tetragonal PdF₂(001), 6.9 Å slab
functional: WC
E_vac − EF: 5.51 eV

trigonal Cu₅NiRu₂(112̄0) (space group P3m1), 6.4 Å slab
functional: PBEsol
E_vac − EF: 4.67 eV

Sr4In2Ga, (10-11) film, about 14 Å thick (on the ordered crystal's own axes), with La for the outermost Sr
functional: PBEsol
E_vac − EF: 3.00 eV

SnAg₆Sr₂, (101̄0)-cut slab, approximately 10 Å thick, indexed in the ordered unit cell, with Li on the outermost Ag sites
functional: r2SCAN
E_vac − EF: 2.43 eV

YPtPdIn (space group F-43m), (110) surface, 4.7 Å film
functional: TM
E_vac − EF: 3.37 eV

tetragonal Ir₃Ti₂Ca(101) (space group P4/mmm), 8.7 Å slab
functional: PBEsol
E_vac − EF: 3.72 eV

TiMoSe4 (space group Cm), sheet, 4 layers
functional: vdW-DF3-opt2
E_vac − EF: 5.88 eV

SnAgNi₂, (100)-cut slab, thickness ≈ 9 Å, indexed as {0001} in the underlying hexagonal cell, Bi substituted for the outermost Sn
functional: vdW-DF2
E_vac − EF: 4.54 eV

Y2Ge3 (space group Immm), (001) surface, 4.2 Å film
functional: r2SCAN
E_vac − EF: 2.55 eV

Pt2Pd5 (space group C2/m), (001) surface, 12.2 Å film
functional: PBEsol
E_vac − EF: 4.95 eV

hexagonal IrSr₃N₃(0001) (space group P6₃/m), 10.5 Å slab
functional: PBEsol
E_vac − EF: 2.84 eV

tetragonal NiMo₄Ta₅(110) (space group P4/mmm), 9.0 Å slab
functional: r2SCAN
E_vac − EF: 4.69 eV

orthorhombic CuAu₂(010) (space group Pnma), 8.0 Å slab
functional: vdW-DF3-opt1
E_vac − EF: 5.13 eV

orthorhombic PtRhW(100) (space group Imm2), 5.5 Å slab
functional: LDA
E_vac − EF: 5.04 eV

rhombohedral ZnAu₄(101̄1) (space group R3̄m), 10.0 Å slab
functional: vdW-DF2
E_vac − EF: 5.14 eV

tetragonal CeSbTe(100) (space group P4/nmm), 8.6 Å slab
functional: PBEsol
E_vac − EF: 4.02 eV